DFT results

crystal  symmetry  system  theory  remark  net spin moment of the cell [μB]  largest spin moment on one atom [μB]
Al$_{2}$BP$_{3}$  I$\bar{4}$m2  neutral P self-interstitial, 30-atom cell  mBJ  -  1  0.252
3R-copper indium oxide  -  Hg-for-In substitution, 1 in 7  DFT-PBEsol  -  1  0.100
ScBi$_{2}$AlO$_{6}$ (scandium bismuth aluminum oxide)  R3  Sn-for-Bi substitution (site 1 of 2), 1 in 6  DFT-PBE  doubtful  0.126  0.045
TiGeO$_{4}$  Cmmm  neutral vacant Ge site, 24-atom cell  DFT-PBEsol  -  4.001  0.824
Ga$_{3}$AlN$_{4}$ (gallium aluminum nitride)  P3m1  neutral vacant N site (site 3 of 4), 32-atom cell  DFT-PBE  doubtful  0.496  0.038
GaAlN$_{2}$ (gallium aluminum nitride)  C222  neutral vacant Al site, under -1.5% of biaxial strain in the (110) plane ({100} on the underlying cubic axes), 32-atom cell  DFT-PBEsol  -  3  0.420
hafnium zirconate  P$\bar{4}$m2  neutral vacant Zr site, 24-atom cell  DFT-r2SCAN  -  4  0.645
Ge$_{5}$SiN$_{8}$  I$\bar{4}$  Bi-for-Ge substitution (site 2 of 2), 1 in 10  DFT-r2SCAN  -  0.926  0.141